## rhombohedral AuCa₂ClO₂ (R3̄m), biaxially strained by +2% in the (0001) plane
GGA-PBEsol results
remark: doubtful
hole effective mass (harmonic mean over directions): 6.550 mₑ

## tetragonal O₄SiTi (I4̄m2)
LDA results
remark: doubtful
hole effective mass (harmonic mean over directions): 4.342 mₑ

## orthorhombic BiMoN₃ (Ama2)
vdW-DF3-opt2 results
hole effective mass (harmonic mean over directions): 0.461 mₑ

## orthorhombic In₂N₅Y₃ (Immm)
r²SCAN results
remark: doubtful
hole effective mass (harmonic mean over directions): 0.492 mₑ